Computed values

Q: What does r2SCAN give for tetragonal Zr₂Cu₂In (P4/mbm)?
A: The formation energy from the elements is -0.32 eV/atom.

Task: estimate the r2SCAN result for rhombohedral K₂Ba(CO₃)₂ (R3̄m).
Answer: formation energy from the elements -2.12 eV/atom

Task: estimate the r2SCAN result for tetragonal Ag₂Au₂Sb (P4/mbm).
Answer: formation energy from the elements 0.03 eV/atom

Task: estimate the r2SCAN result for Mg2FeRuGe2 (Ibam).
Answer: formation energy from the elements -0.25 eV/atom

Task: estimate the r2SCAN+rVV10 result for orthorhombic Rb₂PbCl₄ (Pbam).
Answer: formation energy from the elements -1.94 eV/atom

Task: estimate the r2SCAN result for trigonal Fr₃KTe₂O₈ (P3̄m1).
Answer: formation energy from the elements -1.50 eV/atom

Q: What does r2SCAN+rVV10 give for trigonal BaLa₂Te₃ (P3̄m1)?
A: The formation energy from the elements is -1.92 eV/atom.

Task: estimate the r2SCAN result for triclinic K₂Cr₂O₇.
Answer: formation energy from the elements -2.03 eV/atom
Experiment gives K2Cr2O7 (P-1) a formation enthalpy of -2062 kJ/mol (298 K).

Task: estimate the r2SCAN result for orthorhombic TiFe₄Ga₃ (Pmmm).
Answer: formation energy from the elements -0.12 eV/atom

Task: estimate the r2SCAN result for trigonal KLuMo₂O₈ (P3̄m1).
Answer: formation energy from the elements -2.60 eV/atom

Task: estimate the r2SCAN result for trigonal Sc₃NbSn₂C₂ (P3m1).
Answer: formation energy from the elements -0.72 eV/atom

Q: What does r2SCAN give for tetragonal V₂CrZn (P4/mmm)?
A: The formation energy from the elements is 0.02 eV/atom.

Q: What does r2SCAN give for Zr4AuN2 (Cmcm)?
A: The formation energy from the elements is -1.35 eV/atom.

Task: estimate the r2SCAN result for orthorhombic Ba₂SrBiO₅ (Cmc2₁).
Answer: formation energy from the elements -2.31 eV/atom

Task: estimate the r2SCAN+rVV10 result for rhombohedral TlVCl₆ (R3̄).
Answer: formation energy from the elements -1.28 eV/atom

Task: estimate the r2SCAN result for tetragonal Sc₂MoMn₅B₂ (P4/mbm).
Answer: formation energy from the elements -0.22 eV/atom

Task: estimate the r2SCAN result for Hf3Ir2PdAl3 (P-62m).
Answer: formation energy from the elements -0.95 eV/atom

Q: What does r2SCAN give for Sc4NiRh (C2/c)?
A: The formation energy from the elements is -0.47 eV/atom.

Q: What does r2SCAN give for orthorhombic Au₂AgIn (Pmmn)?
A: The formation energy from the elements is -0.16 eV/atom.

Q: What does r2SCAN give for orthorhombic Sc₅Ga₆Al (Immm)?
A: The formation energy from the elements is -0.56 eV/atom.

Task: estimate the r2SCAN result for La5NiZn2 (Pbam).
Answer: formation energy from the elements -0.22 eV/atom

Task: estimate the r2SCAN result for hcp Rh (P6₃/mmc).
Answer: formation energy from the elements 0.05 eV/atom

Q: What does r2SCAN give for monoclinic WP₄ (C2/c)?
A: The formation energy from the elements is -0.29 eV/atom.

Task: estimate the r2SCAN+rVV10 result for monoclinic GeAsP (P2₁).
Answer: formation energy from the elements -0.01 eV/atom